Computed values

When nitrogen-site carbon (next to 1 Si) in ZnSiN2 (#156) (on 1 of 18 sublattice sites) is calculated with PBE+D4 (remark: doubtful: the moment doesn't fit the electron count, so bands are partly filled on this k-mesh), the total spin moment ms of the cell is 0.778 μ_B and the largest atomic spin magnetic moment is 0.169 μ_B.
When a neutral oxygen vacancy (2-fold site) in VBiO4 (#60) (cell size N_atoms = 48) is calculated with r2SCAN, the total spin moment ms of the cell is 2 μ_B and the largest atomic spin magnetic moment is 0.711 μ_B.
When Sb substituting for S (site 1 of 3) in WMoS3Te (P-6m2) (1 in 18) is calculated with PBE+D3(BJ) (remark: doubtful), the total spin moment ms of the cell is 0.464 μ_B and the largest atomic spin magnetic moment is 0.062 μ_B.
We ran r2SCAN+rVV10 on a neutral C vacancy (site 2 of 2) in graphite (C) (P63/mmc) (under +3% of biaxial strain in the (0001) plane, 48-atom cell) (remark: doubtful: the moment doesn't fit the electron count, so bands are partly filled on this k-mesh) and found that its total spin moment ms of the cell is 2.232 μ_B and its largest atomic spin magnetic moment is 0.276 μ_B.
We ran LDA on Sb substituting for Sn (site 3 of 3) in HfSn3S8 (Cm) (1 in 6) (remark: doubtful: the moment doesn't fit the electron count, so bands are partly filled on this k-mesh) and found that its total spin moment ms of the cell is 0.557 μ_B and its largest atomic spin magnetic moment is 0.087 μ_B.
When tellurium-site phosphorus in ordered GaTe0.5Se0.5 (#187) (on 1 of 8 sublattice sites) is calculated with PBE+D3(BJ) (remark: doubtful: the moment doesn't fit the electron count, so bands are partly filled on this k-mesh), the total spin moment ms of the cell is 0.558 μ_B and the largest atomic spin magnetic moment is 0.044 μ_B.
We ran r2SCAN on a neutral zinc vacancy (site 2 of 2) in ZnMnO2 (#1) (cell size N_atoms = 32) (remark: doubtful: the moment doesn't fit the electron count, so bands are partly filled on this k-mesh) and found that its total spin moment ms of the cell is 1.387 μ_B and its largest atomic spin magnetic moment is 3.911 μ_B.
When a neutral nitrogen vacancy (next to 2 Si) in ZrSi4GeN8 (#82) (cell size N_atoms = 28) is calculated with PBE, the total spin moment ms of the cell is 1 μ_B and the largest atomic spin magnetic moment is 0.075 μ_B.
When a neutral N vacancy (site 1 of 6) in InAl2N3 (P3m1) (36-atom cell) is calculated with vdW-DF-C09 (remark: doubtful), the total spin moment ms of the cell is 0.107 μ_B and the largest atomic spin magnetic moment is 0.020 μ_B.
We ran PBEsol on chlorine-site sulfur in VRbCl3 (#194) (16.7% S doping) and found that its total spin moment ms of the cell is 4.995 μ_B and its largest atomic spin magnetic moment is 2.123 μ_B.
When potassium-site barium in TiK2F6 (#164) (on 1 of 6 sublattice sites) is calculated with PBE, the total spin moment ms of the cell is 1 μ_B and the largest atomic spin magnetic moment is 0.239 μ_B.
When a neutral germanium vacancy in ordered Ge0.25Si0.75C (#156) (cell size N_atoms = 32) is calculated with PBEsol (remark: doubtful), the total spin moment ms of the cell is 0.487 μ_B and the largest atomic spin magnetic moment is 0.214 μ_B.
We ran LAK on a neutral nitrogen vacancy (next to 1 Ge and 2 Si) in ordered Ge0.5Si2.5N4 (#82) (cell size N_atoms = 28) and found that its total spin moment ms of the cell is 1 μ_B and its largest atomic spin magnetic moment is 0.186 μ_B.
We ran PBEsol+D3 on a neutral silicon vacancy (site 2 of 2) in ZnMgSi2N4 (#7) (cell size N_atoms = 32) and found that its total spin moment ms of the cell is 3.995 μ_B and its largest atomic spin magnetic moment is 0.274 μ_B.
When a neutral fluorine interstitial in ordered Mg0.5Zn0.5O (#166) (cell size N_atoms = 28) is calculated with LDA, the total spin moment ms of the cell is 1 μ_B and the largest atomic spin magnetic moment is 0.397 μ_B.
We ran PBE+D3(BJ) on magnesium-site sodium (site 2 of 2) in ordered Mg0.75Cd0.25F2 (#63) (on 1 of 6 sublattice sites) (remark: doubtful) and found that its total spin moment ms of the cell is 0.000 μ_B and its largest atomic spin magnetic moment is 0.000 μ_B.